Formula	Symmetry	Case	Method	Result
Na2La3Fe3O12	P1	-	r2SCAN+U	calculated bandgap energy 0.00 eV
RbCoAlAs2	P42/mmc	-	r2SCAN+rVV10	maximum magnetic moment on an individual atom 1.97 Bohr magnetons; magnetization 0.00 T; E(lowest non-FM order) − E(FM) -152 meV per magnetic atom
LiHCO3·H2O	P-1	-	r2SCAN+rVV10	heat of formation -1.44 eV atom⁻¹
Co2PdNb4Se12	C2/m	-	hybrid DFT (HSE06)	calculated bandgap energy 0.00 eV
Zr3Ge2Sb4	P4/nmm	nonmagnetic calculation	DFT (r2SCAN)	density 7.47 g/cm^3; energy of cohesion 4.48 eV atom⁻¹; density of states at the Fermi level 0.35 per eV per atom
ScCdSbTe	P3m1	-	hybrid DFT (HSE06)	net spin moment 0.00 μB/atom
Mg2SiSe4	Pna21	-	DFT (r2SCAN)	density 3.54 g/cm^3; formation energy with respect to competing phases 65 meV per atom; energy of cohesion 3.62 eV atom⁻¹
CaMg2GaN3	P63/mmc	-	DFT (r2SCAN)	heat of formation -0.80 eV atom⁻¹
ordered In0.5Ga0.25Al0.25N	I-4	-	r2SCANh	calculated E_g^dir 2.02 eV; density 6.15 g/cm^3; formation energy with respect to competing phases 37 meV per atom
V2Mo3Zn8Al7	I4/mmm	-	DFT (r2SCAN)	shear modulus of elasticity 95 GPa; modulus of elasticity 232 GPa
Li6Ni5Al8O20	Cm	-	r2SCAN+U	heat of formation -2.56 eV atom⁻¹
CeSnPN	R-3m	-	hybrid DFT (HSE06)	calculated bandgap energy 0.76 eV
U4Os7Be6	Im-3m	-	DFT (r2SCAN)	net spin moment 0.21 μB/atom
Sc2Mn3Rh	R-3m	-	DFT (r2SCAN)	maximum magnetic moment on an individual atom 3.47 Bohr magnetons; magnetization 0.27 T; absolute spin polarisation at the Fermi level 6 %; E(lowest non-FM order) − E(FM) -195 meV per magnetic atom
orthorhombic barium iodide	Pnma	-	DFT (PBE)	calculated bandgap energy 3.52 eV
Zr5Ir3B	P63/mcm	-	DFT (r2SCAN)	heat of formation -0.74 eV atom⁻¹